Calculated properties

Task: estimate the PBEsol result for α-Ta2C (+1.12% shear deformation between [1-100] and [0001]).
Answer: energy relative to the unstrained cell 0.700 meV/atom and shear stress 1.449 GPa

Q: What does PET-OMat-S (machine-learned potential) give for Ga7As6Sb (space group R3m, No. 160) (+3% (0001) biaxial strain, out-of-plane dimension fixed)?
A: The energy relative to the unstrained cell is 18.17 meV/atom and the mean in-plane stress, positive in tension is 3.647 GPa.

Q: What does SevenNet-l3i5 (machine-learned potential) give for Pb3HgSe2Te2 (space group Cmmm, No. 65) (-1.2% biaxial strain parallel to (010))?
A: The energy relative to the unstrained cell is 3.353 meV/atom and the mean in-plane stress, positive in tension is -1.474 GPa.

Q: What does Vashishta (force field) give for SiO2 (space group P6_322, No. 182) (uniaxially strained by -0.8% along [11-20]) (remark: doubtful: this method may have relaxed the cell to another structure than the given one)?
A: The energy relative to the unstrained cell is -6.037 meV/atom and the uniaxial stress, positive in tension is 0.708 GPa.

Task: estimate the r²SCAN result for Os2PO5 (space group I4_1/amd, No. 141) (uniaxially strained by -1% along [001]) (remark: doubtful).
Answer: energy relative to the unstrained cell 0.609 meV/atom

Q: What does vdW-DF-cx give for antifluorite Mg2C (+2% [111] uniaxial strain, lateral dimensions fixed)?
A: The energy relative to the unstrained cell is 2.412 meV/atom and the uniaxial stress, positive in tension is 2.667 GPa.

Q: What does PBEsol give for ordered Ga0.6Al0.4As (space group I-4m2, No. 119) (+1% biaxial strain parallel to (001))?
A: The energy relative to the unstrained cell is 1.460 meV/atom and the mean in-plane stress, positive in tension is 1.074 GPa.

Q: What does MEAM (force field) give for Ni5CoFe4Mn2 (space group Pmm2, No. 25) (uniaxially strained by +1% along [010])?
A: The energy relative to the unstrained cell is 0.603 meV/atom and the uniaxial stress, positive in tension is 1.696 GPa.

Task: estimate the r2SCAN+D3(BJ) result for Bi6S2Te7 (space group C2/m) (-4.5% biaxial strain in the (100) plane, other dimensions held).
Answer: energy relative to the unstrained cell 42.24 meV/atom and mean in-plane stress, positive in tension -5.160 GPa

Q: What does SevenNet-l3i5 (machine-learned potential) give for PdTiGe (space group P-62m, No. 189) (uniaxially strained by +0.8% along [0001])?
A: The energy relative to the unstrained cell is 0.175 meV/atom and the uniaxial stress, positive in tension is 0.450 GPa.

Task: estimate the MACE-MPA-0 (machine-learned potential) result for In4SeS (space group Amm2) (+0.5% biaxial strain in the (001) plane).
Answer: energy relative to the unstrained cell 0.153 meV/atom and mean in-plane stress, positive in tension 0.180 GPa

Task: estimate the PET-OMat-S (machine-learned potential) result for URb2Br6 (space group Fm-3m, No. 225) (+4.5% biaxial strain parallel to (001)).
Answer: energy relative to the unstrained cell 4.792 meV/atom and mean in-plane stress, positive in tension 0.377 GPa

Q: What does MACE-MPA-0 (machine-learned potential) give for AlCu5Co2 (space group R-3m, No. 166) (uniaxially strained by +1.5% along [0001])?
A: The energy relative to the unstrained cell is 1.689 meV/atom and the uniaxial stress, positive in tension is 2.953 GPa.

Task: estimate the r²SCAN result for SnTiCa2PN3 (space group Pm, No. 6) (+2.4% biaxial strain parallel to (001)).
Answer: energy relative to the unstrained cell 10.14 meV/atom and mean in-plane stress, positive in tension 4.399 GPa

Q: What does LDA give for NpCo2 (space group Fd-3m) (+0.75% biaxial strain in the (001) plane) (remark: doubtful)?
A: The energy relative to the unstrained cell is 1.080 meV/atom and the mean in-plane stress, positive in tension is 1.764 GPa.

Task: estimate the MACE-MPA-0 (machine-learned potential) result for Al2In2NAs3 (space group Pmm2, No. 25) (uniaxially strained by +2% along [001]).
Answer: energy relative to the unstrained cell 1.325 meV/atom and uniaxial stress, positive in tension 0.946 GPa

Task: estimate the MS0 result for Pb4SbAsBr2 (space group I-4m2, No. 119) (+4.5% biaxial strain parallel to (001)).
Answer: energy relative to the unstrained cell 32.08 meV/atom and mean in-plane stress, positive in tension 3.292 GPa

Task: estimate the PET-OMat-S (machine-learned potential) result for NpSi2 (space group C2/c, No. 15) (+2% biaxial strain parallel to (010)).
Answer: energy relative to the unstrained cell 9.974 meV/atom and mean in-plane stress, positive in tension 4.150 GPa

Q: What does HSEsol give for NiPt7 (space group Fm-3m, No. 225) (uniaxially strained by -1% along [111]) (remark: doubtful: the cells may be in different spin or electronic states, so their differences needn't come from the stated change)?
A: The energy relative to the unstrained cell is -66.95 meV/atom and the uniaxial stress, positive in tension is -3.813 GPa.

Task: estimate the PET-OMat-S (machine-learned potential) result for Pd5Re (space group Cmmm, No. 65) (+1.2% biaxial strain parallel to (001)).
Answer: energy relative to the unstrained cell 3.101 meV/atom and mean in-plane stress, positive in tension 2.673 GPa

Q: What does EAM (force field) give for W5Ta2 (space group C2/m, No. 12) (+3% (001) biaxial strain, out-of-plane dimension fixed)?
A: The energy relative to the unstrained cell is 52.29 meV/atom and the mean in-plane stress, positive in tension is 15.79 GPa.

Q: What does HSE06 give for Sb4Te3 (space group R-3m, No. 166) (+1.8% shear deformation between [11-20] and [0001])?
A: The energy relative to the unstrained cell is 0.872 meV/atom and the shear stress is 0.478 GPa.

Task: estimate the PET-MAD-S 1.6 (machine-learned potential) result for Ga4In3Sb3As4 (space group R3m, No. 160) (-3% biaxial strain parallel to (10-10)).
Answer: energy relative to the unstrained cell 17.63 meV/atom and mean in-plane stress, positive in tension -3.435 GPa

Q: What does r²SCAN give for BiK3As6Se12 (space group P-3, No. 147) (uniaxially strained by -1% along [1-100])?
A: The energy relative to the unstrained cell is 0.359 meV/atom and the uniaxial stress, positive in tension is -0.360 GPa.